Formula & Symmetry & Case & Theory & Result \\
\hline
FrK2F3 & P-3m1 & Cl substituting for F (next to 6 K), 16.7% Cl & HSE12s & calculated largest energy gap near the Fermi level 5.791 eV; calculated HOMO-LUMO energy gap ΔE$_{HL}$ 5.791 eV \\
Ag1 O2 Pt1 & C2/m, monoclinic & - & HISS & calculated largest energy gap near the Fermi level 2.034 eV; calculated HOMO-LUMO energy gap ΔE$_{HL}$ 2.034 eV \\
Au1 Sn1 & - & (110)-oriented film, approx. thickness 15 Å, Al instead of the outermost Sn & GGA-PBEsol & calculated band-gap energy 0.00 eV \\
Cu1 In4 & C2/m, monoclinic & neutral carbon at an interstitial site (C$_\text{i}$), periodic cell with 30 atoms & r²SCAN & largest displacement of a host atom 0.862 Å \\
Ge3 Pt4 Ta1 Y2 & C222, orthorhombic & substitutional bismuth impurity at the germanium site (Bi$_\text{Ge}$) (5-fold site), 1 of 9 replaced & GGA-PBEsol & density of states within about 0.4 eV of the Fermi energy 0.541 states/eV per atom \\
CaMg3O8 & R-3 & - & SevenNet-l3i5 (machine-learned potential) & VRH shear modulus G 55.56 GPa; VRH Young's modulus 141.4 GPa; highest Γ-point phonon frequency of the simulation cell 946.4 cm⁻¹; energy relative to the composition-weighted average of MgO$_{2}$ and CaO$_{2}$ in their Pa-3 forms -5.519 meV atom⁻¹; Poisson's ratio (Hill) 0.273; longitudinal sound speed in the polycrystalline material 7.509 km s⁻¹ \\
Ca2 Cu1 F8 & C2/m, monoclinic & (100) surface, 13.3 Å thick film & r²SCAN & E$_{surf}$ 0.58 J m⁻² \\
scheelite-type YVO$_{4}$ & I4$_{1}$/a, tetragonal & substitutional indium impurity at the vanadium site (In$_\text{V}$), 1 of 4 replaced & r²SCAN & total spin moment per cell 1.999 μB; maximum site-projected spin moment 0.559 μB \\
Rb2Pt3Se4 & Fmmm & - & GGA-PBEsol & VRH shear modulus G 7.97 GPa; VRH Young's modulus 21.35 GPa; Poisson's ratio (Hill) 0.340 \\
MgZrO3 & R3c & - & HSE & median ħω of optical transitions 10.79 eV \\
Bi3 Sb2 Se1 & C2/m, monoclinic & - & r²SCAN & bulk modulus B$_{0}$ 57 GPa \\
Bi2 Cl1 O4 Yb1 & P4/mmm, tetragonal & - & TPSS & density of states within about 0.4 eV of the Fermi energy 0.455 states/eV per atom \\